Within DFT-HSE06, L21 GdPd2In (biaxially strained by -1% in the (001) plane) is found to have a density of states within about 0.2 eV of the Fermi level of 0.471 states/eV per atom, a spin polarisation near the Fermi level of -6.96 %, a largest spin moment on one atom of 7.117 μB, an energy relative to the unstrained cell of 1.911 meV/atom and a mean in-plane stress, positive in tension of -1.400 GPa. FeVF6 (Fm-3m) was studied in DFT (LDA) (remark: not the ground state; doubtful: the cells may be in different spin or electronic states, so their differences needn't come from the stated change), where its density of states within about 0.2 eV of the Fermi level equals 1.475 states/eV per atom and its spin polarisation near the Fermi level equals 39.10 %. TiVRu2Si4 (P4/mmm) (lattice parameters set to TiVNi2Si4 values) was studied in TASK, where its density of states within about 0.2 eV of the Fermi level equals 0.498 states/eV per atom, its spin polarisation near the Fermi level equals 8.58 % and its largest spin moment on one atom equals 1.409 μB. TaRuC (P-62m) (lattice parameters set to ZrRuC values) was studied in MS0, where its density of states within about 0.2 eV of the Fermi level equals 0.575 states/eV per atom. Within AM05, ScZrN2 (P4/mmm) (-1% strain applied along the [110] axis) is found to have a density of states within about 0.2 eV of the Fermi level of 0.221 states/eV per atom and a mean Fermi velocity of 8.757 10⁵ m/s. LaPd4Zn (Cmmm) (biaxially strained by -3% in the (100) plane) was studied in TM, where its density of states within about 0.2 eV of the Fermi level equals 0.372 states/eV per atom, its energy relative to the unstrained cell equals 25.63 meV/atom and its mean in-plane stress, positive in tension equals -7.501 GPa. Sr2IrRhN2 (Pmmm) was studied in DFT-r2SCAN, where its density of states within about 0.2 eV of the Fermi level equals 0.315 states/eV per atom. Within r2SCAN+SOC, Mn4C5 (I4/m) is found to have a density of states within about 0.2 eV of the Fermi level of 0.395 states/eV per atom, a largest spin moment on one atom of 2.481 μB and a largest orbital moment on one atom, in size of 0.007 μB.